1. orthorhombic CuNi₃O₄ (Fmmm, orthorhombic): RPA@r2SCAN CuO–NiO mixing energy (P42/mmc endmembers as reference) -11.69 meV atom⁻¹